Calculated properties

According to DFT (PBEsol), hafnium segregated at the Mo(110)∥TiN(001) coincidence interface (area per solute 0.84 nm², supercell with 12:10 surface cells, rotation angle 26.2°, in-plane strains in TiN of -1.9% and -4.1%) (remark: the same calculation in r2SCAN missed its lab check; an idealized interface, with no sites tried inside the TiN; the fracture surfaces are metastable) has a ΔW<sub>sep</sub> per solute atom (Rice-Wang), solute on the TiN fracture surface, negative for embrittlement of 4.05 eV.

At the DFT (PBEsol) level, Mg at the coincidence interface of Ru(0001) with Si-terminated 3C-SiC(111) (one solute atom per 0.76 nm², matched at 4:3 surface cells, rotated by 30°, SiC strained by 1.4% and 1.4%) (remark: the same calculation in r2SCAN missed its lab check; an idealized interface, with no sites tried inside the SiC) shows a Δ(2γ_int) per solute atom in the Rice-Wang model, solute on the Ru fracture surface (negative = embrittling) of -0.71 eV.